| Formula | Space group | System | Method | Remark | Result |
|---|---|---|---|---|---|
| VSiTe | P4/nmm | nanosheet, 2 layers | PBEsol+DMFT | - | largest lasting moment of a d shell in the paramagnet 0.344 μB; largest instantaneous moment of a d shell 1.900 μB; mass enhancement of the quasiparticles 1.321 |
| MnZr3Sc3Sb2 | P-62m | neutral Sb vacancy, 27-atom cell | HSE06 | - | density of states within about 0.4 eV of the Fermi level 0.574 states/eV per atom; spin polarisation near the Fermi level 43.95 %; net spin moment of the cell 6.162 μB; largest spin moment on one atom 3.702 μB |
| SnMoTi | I4/mmm | - | SevenNet-0 (machine-learned potential) | - | elastic constant C44 17.12 GPa; Poisson's ratio (Hill average) 0.418; longitudinal speed of sound in a polycrystal 4.509 km/s; transverse speed of sound in a polycrystal 1.696 km/s; elastic Debye temperature 211.3 K |
| NbO | - | (110) film, about 10 Å thick, with Ta for the outermost Nb | LDA | - | density of states within about 0.2 eV of the Fermi level 0.606 states/eV per atom |
| Zr3Ir2PdAl3 | - | (10-10) film, about 12 Å thick (on the ordered crystal's own axes), with Hf for the outermost Zr | LDA | - | density of states within about 0.2 eV of the Fermi level 0.652 states/eV per atom |
| ordered In0.25Ga0.5Al0.25As | I-4 | neutral In vacancy, 40-atom cell, from the pure elements | AM05 | doubtful: it includes the strain energy of another functional's geometry | formation energy 3.5 eV |
| Mn3Zr3Ge2Si | - | (10-10)-oriented film, about 11 Å thick (on the ordered crystal's own axes), with Ga for the outermost Ge | HSE06 | - | density of states within about 0.2 eV of the Fermi level 0.346 states/eV per atom; spin polarisation near the Fermi level 1.72 %; largest spin moment on one atom 3.822 μB |
| Zn7PtSr2 | C222 | Al substituting for Zn (site 4 of 5), 1 in 21 | vdW-DF2 | doubtful: it includes the strain energy of another functional's geometry | substitution energy 0.1 eV |
| CuYSi | P4/nmm | - | HISS | - | density of states within about 0.4 eV of the Fermi level 0.234 states/eV per atom |
| Al8Cu3Ni3Ir2 | P4mm | neutral Cu vacancy (next to 8 Al, 5 Cu and 1 Ni), 32-atom cell | r2SCAN+SOC | - | density of states within about 0.4 eV of the Fermi level 0.348 states/eV per atom |
| NbVP8 | C2 | - | PBEsol | - | volume 16 Å³/atom |
| HgGeSe(110) | Pmn21 | 13.3 Å film | HSE12 | - | electron affinity 4.4 eV |
| Sr3PtSn3 | P-1 | neutral Sr vacancy (15-fold site), 28-atom cell, from the pure elements | r2SCAN | - | formation energy 2.9 eV |
| CuYO3(010) | Pbcm | 18.2 Å film | r2SCAN+rVV10 | - | ionization energy 5.6 eV |
| GaAuCa(100) | Imm2 | 9.0 Å film | PBEsol | - | work function 3.6 eV |
| PtCa6O8 | Fm-3m | neutral O self-interstitial, 30-atom cell | PBEsol | - | largest shift of a host atom 0.444 Å |